Calculated properties

Formula  Space group  Case  Functional  Result
In₂SbSe  P4/mmm  -  r²SCAN  calculated band gap 0.0 eV
PtZr₂HfTe₈  P3m1  -  r2SCAN+D3(BJ)+SOC  density of states within about 0.4 eV of the Fermi level 0.242 states/eV per atom
La3Zn2Al  -  (110) film, about 13 Å thick, with In for the outermost Al  optB88-vdW  work function 2.6 eV
Ag₂Au₂Sr  I4/mmm  Cu substituting for Ag (Cu(Ag)), substitution level 1/10  PBEsol  substitution energy 0.3 eV